First-principles data

freestanding (111)-oriented HfO2 thin film 5 cation layers thick, cut from the ferroelectric orthorhombic Pca2_1 phase, c-axis polarization, 2 H2O added to each side of the slab, in-plane cell area 45 Å² by PBEsol on r²SCAN+rVV10 geometries (remark: not checked against measurements) => bulk energy of the parent phase with respect to monoclinic P21/c bulk 60.0 meV per cation
indium gallium zinc oxide (InGaZnO4) in P2/m, Al_Zn–O_i complex, Ga and Zn ordered in rows, charge +1, C1 symmetry, atom: the defect's O, with 1 O, 1 Ga and 1 Al as neighbours by r2SCAN => Einstein wavenumber ν̃_E in the stiffest direction with the remaining atoms held fixed 747 1/cm, Einstein-oscillator wavenumber ν̃_E for one atom vibrating along its second-stiffest axis in an otherwise rigid lattice 636 1/cm, Einstein wavenumber along the softest principal axis (all other atoms fixed) 247 1/cm
(101) surface of α-cristobalite SiO2 with a single-silanol density of 4.9 nm⁻², Si atom (in C3H11HfO3Si; bonded to O and 3 C) of the adsorbed product of the step Hf-O-H* + SiMe3(NMe2) → Hf-O-SiMe3* + HNMe2 (earlier: HfCl4 binds at O-H and loses Cl as HCl, then H2O replaces the grafted group's Cl with OH, releasing HCl (three times)), at a coverage of 0.61/nm² by r²SCAN ΔSCF on r²SCAN+rVV10 geometries (remark: its lab check passed, but had no case like this; the product may have lower forms) => EB(Si 2p3/2) (adsorbate-free surface E_vac = 0, calibrated to one experimental line) 106.13 eV, Si 2p3/2 CLS relative to the substrate component -2.52 eV, ΔBE_initial(Si 2p3/2) vs. substrate peak -2.15 eV, ΔBE_final(Si 2p3/2) vs. substrate peak -0.37 eV
interstitial H at the 52.2° Σ75 asymmetric GB in bcc Mo with (3 -4 0)/(2 -11 10) planes, site ranked 3 of 210 by stability with a machine-learned interatomic potential (1 = most stable), 0.67 solute atoms/nm² by PBEsol (remark: not checked against measurements) => E_seg relative to the most stable site in bulk Mo (negative if bound) -0.93 eV
acetic acid adsorbed on Si(100)-(2×1), with one F on each dimer atom, associative (non-dissociative) adsorption at 0.85 nm⁻² by r²SCAN+rVV10 (remark: not checked against measurements; at best metastable, as a reacted form is lower in r2SCAN+rVV10) => adsorption energy (negative if bound) -0.78 eV
TiN(111) + 1 ML O (next-layer N sites) + 1/3 ML H (on O), reaction O-[C5H13O2Si]* + HfCl4 → O-HfCl3* + [C5H13O2Si]Cl at a full inhibitor layer of trimethoxy(propyl)silane (bound by Si(nPr)(OMe)3 + H* → SiC5H13O2* + CH4O; 1.8 per nm²), A = 1.62 nm², P = 10 Pa by transition-state theory on r²SCAN+rVV10 (remark: not checked against measurements; from a constrained structure, not a true saddle; with estimated vibrations) => log10 of the pre-exponential factor for the reaction from the adsorbed state in s⁻¹ at 250 °C 10.9, log10 of the forward rate constant from the adsorbed state (s⁻¹) at 250 °C -27.1
bare Ru(0001), ordered monolayer of the sulfonic acid C8H18O3S (R-SO3H → RSO3* + ½ H2, R = octyl), 4.54 molecules per nm², 2 per cell by BEEF-vdW on rev-vdW-DF2 geometries (remark: this kind of calculation missed its lab check; such changes were mostly too negative) => coating-induced work function change -2.81 eV
pristine Ir(111), C atom (bonded to 3 F, and to Ir of the surface) of intact adsorbed CF3, at a coverage of 0.98/nm² by PBEsol ΔSCF on r²SCAN+rVV10 geometries (remark: its lab check passed, but had no case like this) => C 1s binding energy (referenced to the Fermi level, calibrated to one measured line) 289.25 eV